crystal & symmetry & case & functional & remark & result \\
\hline
monoclinic Al$_{4}$SrO$_{7}$ & C2/c, #15 & Sr-site Hf (HfSr), 1 in 4 & HSE06 & doubtful & total spin magnetic moment of the cell 0.500 μB \\
CrZrCN & R3m & Hf substituting for Zr, 14.3% Hf & HSE06 & not the ground state & total spin magnetic moment of the cell 20.18 μB; largest single-site spin moment (m$_{max}$) 2.673 μB \\
tetragonal CrTi$_{2}$Zr$_{2}$N$_{5}$ & I4mm, #107 & neutral Zr vacancy (VZr) (site 2 of 2), 50-atom cell & PBEsol & not the ground state; doubtful & total spin magnetic moment of the cell 12.8 μB \\
rhombohedral MgCN$_{2}$ & R$\bar{3}$m, #166 & Mg-site Pd (PdMg), 1 in 16 & PBEsol+SOC & - & total spin magnetic moment of the cell 1.994 μB; largest single-site spin moment (m$_{max}$) 1.061 μB; magnitude of the largest atomic orbital magnetic moment 0.176 μB \\
zinc-blende SiGe & F-43m & Cu substituting for Si, 1 in 27 & LDA & doubtful & total spin magnetic moment of the cell 0.001 μB; largest single-site spin moment (m$_{max}$) 0.000 μB \\
tetragonal BiAlSr$_{2}$O$_{6}$ & I4/m, #87 & neutral Sr vacancy (VSr), 30-atom cell & r2SCAN+D4 & - & total spin magnetic moment of the cell 2 μB; largest single-site spin moment (m$_{max}$) 0.177 μB \\
cubic TiSrF$_{6}$ & Fm$\bar{3}$m, #225 & Ti-site In (InTi), 1 in 4 & vdW-DF-C09 & - & total spin magnetic moment of the cell 0.999 μB; largest single-site spin moment (m$_{max}$) 0.110 μB \\
orthorhombic Sn$_{2}$BaO$_{3}$ & Pca2$_{1}$, #29 & O-site N (NO) (site 2 of 3), 1 in 12 & PBEsol+D3(BJ) & doubtful: the moment doesn't fit the electron count, so bands are partly filled on this k-mesh & total spin magnetic moment of the cell 0.634 μB; largest single-site spin moment (m$_{max}$) 0.141 μB \\